DFT results

TASK predicts that KAg2SbCl6 (R3) (remark: doubtful) has a mean electron effective mass of 1.64 m_e.
MGGAC gives lithium cadmium gallium selenide (LiCd₂GaSe₄) (I-4) a mean electron effective mass of 0.21 m_e.
DFT-LDA predicts that C₂₆H₁₀F₂N₄S₂ (P-1) (P = 4 GPa) has a mean electron effective mass of 0.82 m_e.
GGA-PBEsol gives Ba₃RhC₃N₃ (P6₃/m) (uniaxially strained by +1.6% along [11-20], zero transverse strain) a mean electron effective mass of 0.75 m_e.
DFT-LDA predicts that Tl2O (R-3m) (remark: doubtful: the gap is so narrow that the bands may be inverted) has a mean electron effective mass of 0.11 m_e.
r2SCAN+D3(BJ) gives C₂₁H₁₂OTe₂ (P2/c) a mean electron effective mass of 2.02 m_e.
HSE06+D3 predicts that C₆H₂B₂Cl₂Se₄ (P-1) (P = 2 GPa) has a mean electron effective mass of 1.15 m_e.
optB86b-vdW gives rubidium tantalum selenide (Rb₃TaSe₄) (I-43m) a mean electron effective mass of 0.88 m_e.